First-principles data

| compound | symmetry | functional | result |
|---|---|---|---|
| Co2PdZn8 | Immm | r2SCAN + spin-orbit coupling | m_orb(Co) for M ∥ [102] 0.081 μ_B |
| Mn(CO3)(SO4) | P2_1/m | r2SCAN + spin-orbit coupling | orbital magnetic moment of manganese with spins along [1 0 0.15] -0.018 μ_B; orbital magnetic moment of manganese with spins along [−0.21 0 1] -0.015 μ_B |
| Sc2MoPt9 | P4/mmm | r2SCAN + spin-orbit coupling | m_orb(Mo) for M ∥ c 0.033 μ_B; m_orb(Mo) for M ∥ a 0.002 μ_B |
| Hf5CoSn3 | P63/mcm | r2SCAN + spin-orbit coupling | m_orb(Sn) for M ∥ c 0.001 μ_B; m_orb(Sn) for M ∥ a 0.002 μ_B |
| GdScO3 | Imma | r2SCAN + spin-orbit coupling | m_orb(Gd) for M ∥ c 0.015 μ_B; m_orb(Gd) for M ∥ a 0.014 μ_B |
| Y2MnGa3 | P6_3/mmc | r2SCAN + spin-orbit coupling | m_orb(Mn) for M ∥ c 0.004 μ_B; m_orb(Mn) for M ∥ a 0.011 μ_B |
| FeNi2P | Pnma | r2SCAN + spin-orbit coupling | m_orb(Fe) for M ∥ c 0.056 μ_B; m_orb(P) for M ∥ c 0.000 μ_B; μ_orb of Fe (spins ∥ b) 0.041 μ_B; μ_orb of Ni (spins ∥ b) 0.007 μ_B; μ_orb of P (spins ∥ b) -0.002 μ_B |
| Sc2FeGa | P4/mmm | r2SCAN + spin-orbit coupling | m_orb(Fe) for M ∥ c 0.052 μ_B; m_orb(Fe) for M ∥ a 0.058 μ_B |
| NbMnFeSn | F-43m | r2SCAN + spin-orbit coupling | m_orb(Mn) for M ∥ c 0.025 μ_B; m_orb(Fe) for M ∥ c 0.061 μ_B; m_orb(Mn) for M ∥ a 0.017 μ_B; m_orb(Fe) for M ∥ a 0.053 μ_B |
| Fe2CoPt2 | C2/m | r2SCAN + spin-orbit coupling | orbital magnetic moment of iron with spins along [0.81 0 1] 0.078 μ_B; orbital magnetic moment of cobalt with spins along [0.81 0 1] 0.077 μ_B; orbital magnetic moment of platinum with spins along [0.81 0 1] 0.086 μ_B; μ_orb of Fe (spins ∥ b) 0.082 μ_B; μ_orb of Co (spins ∥ b) 0.067 μ_B; μ_orb of Pt (spins ∥ b) 0.078 μ_B |
| Cr5As4 | I4/m | r2SCAN + spin-orbit coupling | m_orb(As) for M ∥ c 0.002 μ_B; m_orb(As) for M ∥ a 0.003 μ_B |
| Fe2Co3 | I4/mmm | r2SCAN + spin-orbit coupling | m_orb(Fe) for M ∥ c 0.052 μ_B; m_orb(Fe) for M ∥ a 0.052 μ_B |